crystal  case  theory  remark  result
clean Ru(0001) surface  C atom (in CH3; bonded to 3 H, and to 3 Ru of the surface) of reacted AlMe2(OiPr) (split into C4H10AlO (on Ru) and CH3 (on Ru)), surface concentration Γ = 0.99 nm⁻²  RPBE ΔSCF on r2SCAN+rVV10 geometries  not checked against measurements; other products may be lower  shift in carbon 1s binding energy from that of C bonded to 3 H and Al in vapor-phase dimethylaluminum isopropoxide (DMAI), once the pre-adsorption surface work function is added -0.44 eV
low-cristobalite SiO₂ (101) facet terminated by single silanols at 4.9/nm²  C atom (in a molecule with no bond to the surface; bonded to H, 2 C and Ru; one of 5 alike) of intact adsorbed (2,4-dimethylpentadienyl)(ethylcyclopentadienyl)ruthenium, surface concentration Γ = 0.61 nm⁻²  HSE06 ΔSCF on r2SCAN+rVV10 geometries  not checked against measurements  core-level C 1s binding-energy shift (relative to C bonded to H, 2 C and Ru in gaseous Ru(EtCp)(dmpd), 1.43, 1.43 and 2.19 Å from its heavy neighbours) 0.37 eV
hydroxylated m-HfO₂(-111) slab with 2.3 singly coordinated and 2.3 bridge-bonded OH groups per nm² of surface  C atom (bonded to 3 H and C; one of 4 alike) of intact adsorbed Si(OEt)4, surface concentration Γ = 0.76 nm⁻²  r2SCAN ΔSCF on r2SCAN+rVV10 geometries  not checked against measurements  core-level C 1s binding-energy shift (relative to C bonded to 3 H and C in gaseous Si(OEt)4) -0.70 eV; initial-state part of the C 1s shift (relative to C bonded to 3 H and C in gaseous Si(OEt)4) 0.41 eV; final-state (screening) part of the C 1s shift (relative to C bonded to 3 H and C in gaseous Si(OEt)4) -1.11 eV
Al₂O₃ (amorphous, 7.2 surface OH per nm²)  C atom (bonded to 3 H and C) of intact adsorbed Si(nPr)Cl3, surface concentration Γ = 0.90 nm⁻²  HSE06 ΔSCF on r2SCAN+rVV10 geometries  not checked against measurements; one small patch, and a learned potential made the glass; the surface is metastable, as it has a lower form; at best metastable, as a reacted form is lower; a bond of the surface opens  core-level C 1s binding-energy shift (relative to C bonded to 3 H and C in gaseous Si(nPr)Cl3) -1.01 eV
pristine p(2×2)-reconstructed Si(100) with buckled dimers  C atom (in C3H10NSi; bonded to 3 H and Si; one of 3 alike) of reacted SiMe3(NHSiMe3) (split into C3H9Si (on Si) and C3H10NSi (on Si)), surface concentration Γ = 0.85 nm⁻²  PBEsol ΔSCF on r2SCAN+rVV10 geometries  not checked against measurements; other products may be lower  core-level C 1s binding-energy shift (relative to C bonded to 3 H and Si in gaseous SiMe3(NHSiMe3)) -0.76 eV